rock-salt HfN (Fm-3m), +0.8% uniaxial strain along [110]
functional: PBEsol
bulk resistivity at room temperature: 11.4 uOhm cm
measured: unstrained HfN (cubic, Fm-3m): resistivity 33 μΩ cm (298 K)